Simulation summary

We ran r²SCAN on magnesium orthotitanate (Ima2) and found that its heat of formation is -3.14 eV atom⁻¹. In experiments on Mg2TiO4 (Fd-3m), the formation enthalpy is -2163.3 kJ/mol, or -3.203 eV/atom (298 K).

When As$_{4}$Ni$_{4}$Pr$_{3}$ (Immm) is calculated with r²SCAN, the heat of formation is -1.02 eV atom⁻¹.